Formula	Space group	Case	Functional	Result
β-cristobalite SiO2	I-42d	(001) biaxial strain, ε = +0.5%	PBE	strain normal to the (001) plane -0.199 %
ordered W0.5Mo0.5B2	P-3m1	+2.4% biaxial (0001) strain at constant perpendicular cell length	PBEsol	density of states within about 0.4 eV of the Fermi level 0.290 states/eV per atom; energy relative to the unstrained cell 23.07 meV/atom; mean in-plane stress, positive in tension 16.21 GPa